First-principles data

MnP-type NiSi (Pnma) / r²SCAN + spin-orbit coupling (remark: not checked against measurements) / S_F, summed over both spins 24.3 Å⁻² / ⟨v_F⟩ 7.53 ×10⁵ m/s / electronic density of states at the Fermi energy, N(E_F) 0.248 states/(eV atom)
YCo2Si2 (I4/mmm) / r2SCAN meta-GGA (remark: not checked against measurements) / S_F, summed over both spins 20.5 Å⁻² / ⟨v_F⟩ 5.08 ×10⁵ m/s / electronic density of states at the Fermi energy, N(E_F) 0.420 states/(eV atom)
Ni2B (I4/mcm) / LAK (remark: not checked against measurements) / S_F, summed over both spins 39.4 Å⁻² / ⟨v_F⟩ 4.04 ×10⁵ m/s / electronic density of states at the Fermi energy, N(E_F) 0.574 states/(eV atom)
Ni3Sn (Pmmn), a < b setting / RPBE (remark: not checked against measurements) / S_F, summed over both spins 28.9 Å⁻² / ⟨v_F⟩ 3.87 ×10⁵ m/s / electronic density of states at the Fermi energy, N(E_F) 0.650 states/(eV atom)
WAlB (Cmcm) / HSE06 hybrid DFT (remark: not checked against measurements) / S_F, summed over both spins 12.6 Å⁻² / ⟨v_F⟩ 6.37 ×10⁵ m/s / electronic density of states at the Fermi energy, N(E_F) 0.157 states/(eV atom)
C54 TiGe2 (Fddd), axes labelled so that c > b > a / r2SCAN meta-GGA (remark: not checked against measurements) / S_F, summed over both spins 21.5 Å⁻² / ⟨v_F⟩ 7.33 ×10⁵ m/s / electronic density of states at the Fermi energy, N(E_F) 0.325 states/(eV atom)
MgIn (P4/mmm) / TASK (remark: not checked against measurements) / S_F, summed over both spins 33.0 Å⁻² / ⟨v_F⟩ 16.0 ×10⁵ m/s / electronic density of states at the Fermi energy, N(E_F) 0.312 states/(eV atom)
L21 Ni2ZrAl / TASK (remark: not checked against measurements; the lattice has imaginary phonons at 295 K in one or more functionals) / S_F, summed over both spins 32.3 Å⁻² / ⟨v_F⟩ 4.27 ×10⁵ m/s / electronic density of states at the Fermi energy, N(E_F) 0.718 states/(eV atom)
AlB2 (P6/mmm) / GGA-PBEsol (remark: not checked against measurements) / S_F, summed over both spins 34.1 Å⁻² / ⟨v_F⟩ 15.1 ×10⁵ m/s / electronic density of states at the Fermi energy, N(E_F) 0.125 states/(eV atom)
D022 VNi3 / r²SCAN + spin-orbit coupling (remark: not checked against measurements) / S_F, summed over both spins 25.3 Å⁻² / ⟨v_F⟩ 3.73 ×10⁵ m/s / electronic density of states at the Fermi energy, N(E_F) 0.534 states/(eV atom)
LiRhAl2 (Fm-3m) / r²SCAN + spin-orbit coupling (remark: not checked against measurements) / S_F, summed over both spins 36.3 Å⁻² / ⟨v_F⟩ 9.15 ×10⁵ m/s / electronic density of states at the Fermi energy, N(E_F) 0.349 states/(eV atom)
cuprostibite (Cu2Sb) / TASK (remark: not checked against measurements) / S_F, summed over both spins 26.0 Å⁻² / ⟨v_F⟩ 10.6 ×10⁵ m/s / electronic density of states at the Fermi energy, N(E_F) 0.254 states/(eV atom)
Zr4Al3 (P6/mmm) / r²SCAN + spin-orbit coupling (remark: not checked against measurements) / S_F, summed over both spins 17.7 Å⁻² / ⟨v_F⟩ 5.45 ×10⁵ m/s / electronic density of states at the Fermi energy, N(E_F) 0.450 states/(eV atom)
ScNi2Si2 (I4/mmm) / RPBE (remark: not checked against measurements) / S_F, summed over both spins 32.5 Å⁻² / ⟨v_F⟩ 4.53 ×10⁵ m/s / electronic density of states at the Fermi energy, N(E_F) 0.731 states/(eV atom)
Li2PtIn (F-43m) / RPBE (remark: not checked against measurements) / S_F, summed over both spins 30.9 Å⁻² / ⟨v_F⟩ 9.23 ×10⁵ m/s / electronic density of states at the Fermi energy, N(E_F) 0.373 states/(eV atom)
L12 Pt3Ag / TASK (remark: not checked against measurements) / S_F, summed over both spins 43.7 Å⁻² / ⟨v_F⟩ 6.35 ×10⁵ m/s / electronic density of states at the Fermi energy, N(E_F) 0.842 states/(eV atom)
nickeline (NiAs) (P63/mmc) / GGA-PBEsol (remark: not checked against measurements; the lattice has imaginary phonons at 295 K in one or more functionals) / S_F, summed over both spins 38.2 Å⁻² / ⟨v_F⟩ 7.03 ×10⁵ m/s / electronic density of states at the Fermi energy, N(E_F) 0.560 states/(eV atom)
YNi2Ge2 (I4/mmm) / RPBE (remark: not checked against measurements) / S_F, summed over both spins 26.7 Å⁻² / ⟨v_F⟩ 5.05 ×10⁵ m/s / electronic density of states at the Fermi energy, N(E_F) 0.674 states/(eV atom)
alpha′-Ag3In (Pm-3m) / TASK (remark: not checked against measurements) / S_F, summed over both spins 33.7 Å⁻² / ⟨v_F⟩ 14.7 ×10⁵ m/s / electronic density of states at the Fermi energy, N(E_F) 0.272 states/(eV atom)
L12 LaSn3 / r2SCAN meta-GGA (remark: not checked against measurements; the lattice has imaginary phonons at 295 K in one or more functionals) / S_F, summed over both spins 32.0 Å⁻² / ⟨v_F⟩ 10.1 ×10⁵ m/s / electronic density of states at the Fermi energy, N(E_F) 0.625 states/(eV atom)
orthorhombic PtSi (Pnma) / r2SCAN meta-GGA (remark: not checked against measurements; the lattice has imaginary phonons at 295 K in one or more functionals) / S_F, summed over both spins 18.1 Å⁻² / ⟨v_F⟩ 8.18 ×10⁵ m/s / electronic density of states at the Fermi energy, N(E_F) 0.221 states/(eV atom)
MgPd5P (P4/mmm) / LAK (remark: not checked against measurements) / S_F, summed over both spins 17.0 Å⁻² / ⟨v_F⟩ 6.77 ×10⁵ m/s / electronic density of states at the Fermi energy, N(E_F) 0.249 states/(eV atom)
CaZn2Al2 (I4/mmm) / RPBE (remark: not checked against measurements) / S_F, summed over both spins 25.5 Å⁻² / ⟨v_F⟩ 9.18 ×10⁵ m/s / electronic density of states at the Fermi energy, N(E_F) 0.368 states/(eV atom)
ZrNiAl-type HfRuP / RPBE (remark: not checked against measurements; the lattice has imaginary phonons at 295 K in one or more functionals) / S_F, summed over both spins 18.9 Å⁻² / ⟨v_F⟩ 2.85 ×10⁵ m/s / electronic density of states at the Fermi energy, N(E_F) 0.779 states/(eV atom)
AuCu3-type ScPd3 / HSE06 hybrid DFT (remark: not checked against measurements) / S_F, summed over both spins 20.4 Å⁻² / ⟨v_F⟩ 8.28 ×10⁵ m/s / electronic density of states at the Fermi energy, N(E_F) 0.258 states/(eV atom)
hexagonal Ti5Si3 / r2SCAN meta-GGA (remark: not checked against measurements) / S_F, summed over both spins 13.8 Å⁻² / ⟨v_F⟩ 2.94 ×10⁵ m/s / electronic density of states at the Fermi energy, N(E_F) 0.467 states/(eV atom)
Ti3SiC2 (P63/mmc) / r2SCAN meta-GGA (remark: not checked against measurements) / S_F, summed over both spins 20.4 Å⁻² / ⟨v_F⟩ 5.65 ×10⁵ m/s / electronic density of states at the Fermi energy, N(E_F) 0.361 states/(eV atom)
purple plague (AuAl2) (Fm-3m) / LAK (remark: not checked against measurements) / S_F, summed over both spins 30.0 Å⁻² / ⟨v_F⟩ 12.6 ×10⁵ m/s / electronic density of states at the Fermi energy, N(E_F) 0.290 states/(eV atom)
β-Ca / LAK (remark: not checked against measurements; the lattice has imaginary phonons at 295 K in one or more functionals) / S_F, summed over both spins 28.5 Å⁻² / ⟨v_F⟩ 5.92 ×10⁵ m/s / electronic density of states at the Fermi energy, N(E_F) 1.38 states/(eV atom)
Mg (I4/mmm) / HSE06 hybrid DFT (remark: not checked against measurements; the lattice has imaginary phonons at 295 K in one or more functionals) / S_F, summed over both spins 39.0 Å⁻² / ⟨v_F⟩ 14.3 ×10⁵ m/s / electronic density of states at the Fermi energy, N(E_F) 0.401 states/(eV atom)
Li2AuIn (F-43m) / TASK (remark: not checked against measurements) / S_F, summed over both spins 30.7 Å⁻² / ⟨v_F⟩ 12.2 ×10⁵ m/s / electronic density of states at the Fermi energy, N(E_F) 0.275 states/(eV atom)
ZrGa2-type Al2Ti, a < b setting / RPBE (remark: not checked against measurements) / S_F, summed over both spins 15.8 Å⁻² / ⟨v_F⟩ 4.38 ×10⁵ m/s / electronic density of states at the Fermi energy, N(E_F) 0.426 states/(eV atom)